DFT results

According to HSE06, the (010) face of potassium lithium bromide KLiBr2 (Cmcm, No. 63) (7.2 Å thick film) has a mean distance to the nearest neighbour of 2.684 Å, a distance between the film's outermost nuclei of 5.821 Å and a shortest distance between two atoms of 2.433 Å.
According to PBEsol, the Ba-Mg-Ag-Sn compound Ba4MgAgSn4 (Cm, No. 8) has a volume of 33.1 Å³/atom.
At the r2SCAN+D3(BJ) level, the (001) face of calcium indium fluoride CaInF6 (Fm-3m, No. 225) (17.2 Å thick film) shows a surface energy of 0.33 J/m2.
According to r2SCAN, magnesium silicide(001) (Pnma, No. 62) (8.0 Å thick film) has a work function of 3.44 eV.
According to r2SCAN+rVV10, the (001) face of Ta-Ni-Cu compound TaNi6Cu5 (P2/m, No. 10) (6.1 Å thick film) has a work function of 4.85 eV.
According to HISS, the (110) face of Mg-Sc-Zn-In compound MgScZnIn (F-43m, No. 216) (12.0 Å thick film) has a theoretical band gap of 0.00 eV.
According to HSE06, the (110) face of iridium nickel boride IrNi3B2 (C2/m, No. 12) (10.1 Å thick film) has a work function of 5.12 eV.
At the HSE06+D3 level, the barium lead oxide Ba3Pb5O8 (I4mm, No. 107) shows a density of 8.183 g/cm³, a mean distance to the nearest neighbour of 2.331 Å, a lattice constant a of 8.484 Å, a lattice constant c of 8.886 Å, a mean distance from Pb to its 4 nearest neighbours of 2.330 Å and a mean distance from Ba to its 4 nearest neighbours of 2.569 Å.
At the r2SCAN level, the (110) face of Nb-W-Mo compound NbWMo2 (F-43m, No. 216) (9.0 Å thick film) shows a mean distance to the nearest neighbour of 2.675 Å, a distance between the film's outermost nuclei of 6.783 Å and a shortest distance between two atoms of 2.652 Å.
According to HSE06, Zr8N3O2(100) (C2/m, No. 12) (15.6 Å thick film) has a work function of 4.28 eV.
At the PET-OMat-S (machine-learned potential) level, the Y-Ni compound Y2Ni3 (Cmce, No. 64) shows a formation energy of -0.42 eV/atom.
According to r2SCAN, the Sr-Ca-Zn compound SrCa2Zn2 (P4/mbm, No. 127) has a lattice constant a of 8.189 Å and a lattice constant c of 4.541 Å.
At the r2SCAN+rVV10 level, ZrSi2O6(001) (C2/c, No. 15) (7.6 Å thick film) shows an ionization potential of 6.86 eV.
At the r2SCAN level, substitutional Bi on the Sb site in gold antimonide AuSb (R-3m, No. 166) (on 1 of 14 sublattice sites) shows a substitution energy of 0.09 eV.
At the HSE06 level, the (110) face of Y-Sc-Ir compound Y3ScIr4 (P4/mmm, No. 123) (6.9 Å thick film) (remark: doubtful: it includes the strain energy of another functional's geometry) shows a surface energy of 1.69 J/m2.
According to r2SCAN, the (010) face of strontium gold phosphide SrAuP (Cmc21, No. 36) (11.5 Å thick film) has an electron affinity of 3.68 eV.
At the HSE06 level, substitutional Ti on the vanadium site (site 2 of 4) in calcium vanadium oxide CaV4O10 (Pm, No. 6) (on 1 of 8 sublattice sites) shows a density of states within about 0.4 eV of the Fermi level of 0.077 states/eV per atom, a spin polarisation near the Fermi level of 1.38 %, a net spin moment of the cell of 0.724 μB and a largest spin moment on one atom of 0.720 μB.
According to HISS, the (110) face of Mn-Fe-Ni compound MnFe2Ni (P4mm, No. 99) (6.9 Å thick film) (remark: doubtful) has a work function of 4.17 eV.
At the LDA level, a neutral Al vacancy (next to 4 Al and 10 Mo) in Mo4Al3 (I4/mmm) (35-atom cell, Al-rich) (remark: doubtful: it includes the strain energy of another functional's geometry) shows a formation energy of 3.81 eV.
According to MGGAC, Ni7PdGe2Si6 (Pm, No. 6) has a density of states within about 0.4 eV of the Fermi level of 0.282 states/eV per atom.
According to r2SCAN, PtB (Fmmm) has a density of states within about 0.4 eV of the Fermi level of 0.110 states/eV per atom.
At the HSE06 level, lanthanum antimonide(110) (P4/mmm, No. 123) (17.5 Å thick film) (remark: doubtful) shows a density of states within about 0.2 eV of the Fermi level of 0.297 states/eV per atom.
At the r2SCAN+SOC level, a neutral Ga-on-Sb antisite in Ga4N2AsSb (P-4m2) (32-atom cell) (remark: doubtful) shows a density of states within about 0.4 eV of the Fermi level of 0.177 states/eV per atom.
According to MS-PBEl, an isolated sheet of SnTiSSe3 has a density of states within about 0.4 eV of the Fermi level of 0.206 states/eV per atom.
According to mBEEF, substitutional Sb on the Si site in barium scandium silicide BaScSi (P4/nmm, No. 129) (on 1 of 8 sublattice sites) (remark: doubtful: it includes the strain energy of another functional's geometry) has a substitution energy of -0.78 eV.
At the PBEsol level, the Cr-Ir compound CrIr3 (P63/mmc, No. 194) shows a bulk modulus of 353 GPa.
According to HSE12s, a neutral Cu-on-Al antisite in Sc4Ag2CuAl (R-3m) (32-atom cell) has a density of states within about 0.4 eV of the Fermi level of 0.582 states/eV per atom.
According to TM, substitutional W on the Mg site in LiNbO3-type magnesium titanate (on 1 of 8 sublattice sites) has a net spin moment of the cell of 2 μB and a largest spin moment on one atom of 1.329 μB.
At the r2SCAN level, a neutral N vacancy (next to 4 Al) in Al3GaN2As2 (Pm, No. 6) (32-atom supercell, referenced to the pure elements) shows a formation energy of 4.08 eV.
According to HSE06, the beryllium zinc mercury telluride BeZn2Hg2Te5 (P1, No. 1) has an energy of mixing from BeZn4Te5 and BeHg4Te5 in the I-4 structure of 4.034 meV/atom.
According to r2SCAN, the Ti-Co-Cu-Sn compound TiCoCuSn (F-43m, No. 216) has a lattice constant a of 6.097 Å.
According to HSEsol+SOC, the Ba-Ag compound Ba2Ag (I4/mmm, No. 139) has a density of states within about 0.2 eV of the Fermi level of 0.872 states/eV per atom and a mean Fermi velocity of 4.366 10⁵ m/s.